[r2SCAN on HSE06 geometries] m-HfO2, calcium–nitrogen defect pair (Ca_{Hf}–N_{O}), charge +1, spin 1, on the O site with 3 Hf at a mean 2.08 Å, about C1 symmetry, nucleus: O with 4 Hf at 2.13 to 2.28 Å, 2.54 Å from the atom with the most spin (remark: in a test radical the isotropic part was over 25% off the all-electron value): ¹⁷O isotropic hyperfine coupling constant = -3.13 MHz, ¹⁷O anisotropic hfi parameter (A∥ − a)/2 = -1.98 MHz